First-principles data

Task: estimate the GGA-PBEsol result for the ordered Ta0.6Nb0.4 (001) surface [C2/m, monoclinic] (10.3 Å thick layer) (remark: doubtful: it includes the strain energy of another functional's geometry).
Answer: E_surf 2.77 J/m²

Q: What does vdW-DF-C09 give for the (001) surface of Ni3Ga4 [C2/m] (9.3 Å film)?
A: The vacuum work function is 4.31 eV.